Simulation summary

Task: estimate the HISS result for interstitial Ir in wurtzite GaN (space group P63mc) (net spin 1 μB at charge 0 and 0 μB at charge -1) (remark: such values missed their lab check).
Answer: E_rel (q = 0, from the q = -1 geometry) 0.64 eV, Huang–Rhys factor in charge state 0, starting from the geometry of charge state -1 17, accepting-mode phonon energy ħΩ for charge state 0, along the 0/-1 configuration coordinate 33 meV, E_rel (q = -1, from the q = 0 geometry) 0.66 eV, Huang–Rhys factor in charge state -1, starting from the geometry of charge state 0 18 and accepting-mode phonon energy ħΩ for charge state -1, along the 0/-1 configuration coordinate 32 meV

Task: estimate the HISS result for the Zn–vacancy pair in diamond cubic silicon (space group Fd-3m) (overall spin moment 0 μB when the defect charge is 0, 1 μB when it is -1) (remark: it has rearranged away from the named sites; such values missed their lab check).
Answer: E_rel (q = 0, from the q = -1 geometry) 0.10 eV and E_rel (q = -1, from the q = 0 geometry) 0.32 eV